crystal & symmetry & method & computed largest Eg near the Fermi energy [eV] & computed HOMO-LUMO energy gap ΔEHL [eV] \\
\hline
GaSF & Pnnm & evGW0@r2SCAN & 5.554 & 5.554 \\